| crystal | space group | system | theory | remark | result |
|---|---|---|---|---|---|
| gaseous HfCpCl3 | - | 10 Pa in 100 Pa N2 | unimolecular rate theory on CCSD(T)//PBE0-D3(BJ) | the same calculation in ωB97M-V missed its lab check on main-group rates | common logarithm of the upper bound to the total one-step unimolecular thermal decomposition rate in s⁻¹ at 100 °C -41.9; common logarithm of the upper bound to the total one-step unimolecular thermal decomposition rate in s⁻¹ at 200 °C -29.0; common logarithm of the upper bound to the total one-step unimolecular thermal decomposition rate in s⁻¹ at 300 °C -20.6; common logarithm of the upper bound to the total one-step unimolecular thermal decomposition rate in s⁻¹ at 400 °C -14.7 |
| NF3 adsorbed on H-terminated Si(110), with one H on each top Si atom | - | coverage 0.80 per nm², reacted: split into NHF2 (with H from the surface, unbound) and F (on Si), 1 F-N bond opened | RPBE-D3//r2SCAN+rVV10 | not checked against measurements; other products may be lower | reactive adsorption energy from the gas (negative if exothermic) -3.04 eV |
| pristine tungsten (100) surface | - | one impact of a neutral 25 eV He atom, normal incidence, impact parameters 1.45 Å to top-layer W and 1.35 Å to W at depth 1.5 Å, slab at 0 K, depth measured from the topmost host atom, positive inward | r2SCAN molecular dynamics | the total energy wasn't well conserved; one trajectory, not a mean | net potential-energy increase ΔEp after 409.5 fs 13.94 eV |
| a-GaZnO (Ga:Zn = 2:1) | - | O atom (neighbours Ga at 1.82 Å (which has 4 O), Ga at 1.88 Å (4 O), Zn at 1.99 Å (4 O)), quenched, defect-free, sample ID 6, 1 eV broadening applied, energy calibrant: measured ZnO peak | r2SCAN with a full core hole | such values missed their lab check; a learned potential made the glass | rising-edge energy at 0.25 Mb in the O K-edge absorption spectrum 532.43 eV; intensity-weighted mean energy of the O K-edge absorption (528–548 eV) 539.33 eV; energy position of peak 1 of 3 in the O K-edge X-ray absorption near-edge structure 533.7 eV; energy position of oxygen K-edge XANES peak 2 of 3 539.9 eV; energy of the 3rd of 3 absorption maxima at the oxygen K edge 542.4 eV |
| gas-phase ion-pair formation e⁻ + ZnCl2(NCMe) → ZnCl2⁻ + MeCN⁺ + e⁻ | - | NCMe: acetonitrile | CCSD(T)//ωB97X-D3(BJ) | not checked against measurements | minimum energy thermochemically required for the reaction at 0 K 11.78 eV |
| metal–ferroelectric–metal stack (P4mm KNbO3 (001) film, TiN (001) electrodes, short-circuited) | - | 16 cation planes thick, ending in NbO2 below and KO above, rock-salt TiN strained to fit the film, started as one domain, polarized toward the top interface, polarity named as it started, planes counted from the interface that the polarization points away from | r2SCAN+rVV10 | not checked against measurements; the electrode is strained by up to 6.0%; the film split into two opposed domains, so its polarization and field are only means | mean cation Bader charge q_Bader in cation plane 13 2.81 e; mean cation Bader charge q_Bader in cation plane 14 0.83 e; mean cation Bader charge q_Bader in cation plane 15 2.76 e; mean cation Bader charge q_Bader in cation plane 16 0.80 e |
| rutile TiO2 with 2 Ti replaced by Sc and 1 by Mo in a supercell of 16 formula units | - | space group Cm, lowest-energy configuration sampled, fully relaxed at zero pressure, a ≤ b in the parent rutile frame | DFT (PBEsol) | not checked against measurements; the rutile cell can't hold a distortion that may lower it; functionals give different space groups | a-axis length 4.625 Å; b-axis length 4.626 Å; c-axis length 2.973 Å; formula-unit volume 31.81 Å³; maximum lattice angle deviation from 90° 0.3 deg |
| bulk crystalline ZrO2 | P21/c | etch reaction ZrO2(s) + 4 Htfac(g) → Zr(tfac)4(g) + 2 H2O(g) (tfac = trifluoroacetylacetonate) | HSE06-D3(BJ)//r2SCAN+rVV10 | only r2SCAN+rVV10 has a lab check's verdict | ΔE_rxn per atom removed (overall reaction) 0.04 eV |
| wurtzite GaN with 4.17% Fe on the cation sublattice | - | zero pressure, one Ga46Fe2N48 SQS | DFT (PBEsol) | not checked against measurements | c-axis longitudinal speed of sound under open-circuit conditions 7.91 km s⁻¹ |
| bare Ru(0001) | - | band of the symmetric C-H stretch of CH3 bonded to Si (one mode per cell) at the reacting site before the step SiMe3* → SiMe2* + Me* (earlier: SiMe3(NMe2) dissociates at its bond to NMe2), 1.0 nm² cell | DFT (PBEsol) | - | average length of the bonds undergoing the stretching vibration 1.105 Å |
| Na/B co-substituted wurtzite ZnO with cation-site fractions of 25% Na and 25% B | - | zero pressure, one Zn24Na12B12O48 SQS | r2SCAN+rVV10 | not checked against measurements | cell length a 3.176 Å; unit-cell parameter c 5.121 Å |
| AlN(0001) with 0.75 ML OH and 0.25 ML H2O on the top-layer Al atoms | - | band of the Al-O stretch of OH bonded to Al (mixed with the motion of the slab's own bonds; the lower in wavenumber of 2 such; 8 modes per cell), cell covering 1.0 square nanometres | rev-vdW-DF2 | the slab has an unscreened polarization field | ω_harm (intensity-weighted mean) 681 cm-1 |
| Si–C bond cleavage in the SiC or SiCO cluster model SiF3-CH2SiH3 by NH2O⁻ in aqueous solution | - | associative attack at 1 molar etchant, with 3 more water molecules included explicitly | LC-ωPBE-D3(BJ)/SMD//B3LYP-D4 | this method missed its lab check | Gibbs free energy of the reactant complex relative to the separated reactants at 25 °C 28.4 kJ/mol; ΔG of the first intermediate (adduct) vs. separated reactants at 25 °C -48.5 kJ/mol; G_rel(TS2) at 25 °C (Si–O bond making, isolated reactants = 0) -5.7 kJ/mol; G(INT2, adduct) − G(separated reactants) at 25 °C -16.2 kJ/mol; ΔG‡ of TS3 (step with 3 H transfers) with respect to the separated reactants at 25 °C 17.7 kJ/mol; G_rel of the 3rd intermediate (adduct, T = 25 °C, zero at isolated reactants) -14.4 kJ/mol |
| a-GaZnO (Ga:Zn = 1:2) | - | Zn atom (bonded to 4 O; 3.44 Å from the defect) at an O vacancy with one H 2.6 Å away (charge -1; as H on metal; the missing O was bonded to 4 Zn; the metals nearest to the vacant site are Zn at 1.5 Å, Zn at 1.6 Å, Zn at 1.8 Å, Zn at 2.1 Å and Zn at 3.5 Å) | LAK on r2SCAN geometries | such values missed their lab check; a learned potential made the glass; metals trap two of the electrons, and in HSE06 such forms are almost never as stable as charge +1 | C_Q(⁶⁷Zn) -24.0 MHz |
| amorphous In-Ga-Zn oxide (In:Ga:Zn = 4:1:1) | - | O atom (neighbours Ga at 1.83 Å (which has 4 O), Zn at 1.95 Å (4 O), In at 2.08 Å (6 O); 1.52 Å from the defect) at an O vacancy (charge +2; the missing O was bonded to 2 In and 1 Ga; nearest metals Ga at 2.2 Å, In at 2.3 Å, In at 2.4 Å, Zn at 3.0 Å and In at 3.0 Å), 1 eV broadening, energy scale calibrated to ZnO's measured peak | r2SCAN with a full core hole | not checked against measurements; a learned potential made the glass; includes a lasting rearrangement of the glass | O K-edge absorption cross section at the 1st of 4 peaks 1.09 Mb; O K-edge XAS intensity at the top of peak 2 of 4 (as a cross section) 1.01 Mb; O K-edge absorption cross section at the 3rd of 4 peaks 0.46 Mb; σ_abs at the 4th of 4 O K-edge maxima 0.49 Mb |
| Al(Me-amd)Cl2 adsorbed on Al/Cu-terminated θ-CuAl2(101) | - | Me-amd: N,N'-dimethylacetamidinate | rev-vdW-DF2 | this method missed its lab check on binding energies; some starts fell apart, so it may be short-lived | adsorption free energy in the harmonic approximation at 200 °C and 10 Pa -0.02 eV; adsorption free energy in the harmonic approximation at 300 °C and 10 Pa 0.29 eV; adsorption free energy in the harmonic approximation at 400 °C and 10 Pa 0.59 eV |